Computed values

LaMgFe₂O₆ (P1) by r²SCAN+U shifted to the HSE06 gap -> RI at 589 nm (vibration direction 31° from b) 1.77, refractive index for 589 nm light polarised at an angle of 31° to the a-axis 2.03, refractive index at 589 nm at 37° to the c axis 2.14
FrTlF₂ (C2/m) by r²SCAN shifted to the HSE06 gap -> refractive index at 589 nm at 41° to the c axis 1.79, refractive index nb at 589 nm 1.80, refractive index for 589 nm light polarised at an angle of 14° to the a-axis 1.81